At the r2SCAN+rVV10 level, the band of the bend of OH bonded to Si (mixed with the Si-O stretch of OH bonded to Si; the higher in wavenumber of 2 such; one mode per cell) at the reacting site after the step O-H* + SiH2I2 → O-SiH2I* + HI on α-cristobalite SiO2(101) surface with 4.9 single silanol groups per nm² (1.6 nm² cell) (remark: the product may have lower forms) shows a contrib. of named motion to band of 41 %.

At the r2SCAN+rVV10 level, the band of the wag of CH2 bonded to C and Si (mixed with the rock of CH3 bonded to C; one mode per cell) at the reacting site after the step Si-H* + Si(nPr)Cl3 → Si-Si(nPr)Cl2* + HCl on hydrogen-terminated silicon (100)-(2×1) with one hydrogen atom at each end of every dimer (1.2 nm² cell) (remark: the product may have lower forms) shows a contrib. of named motion to band of 71 %.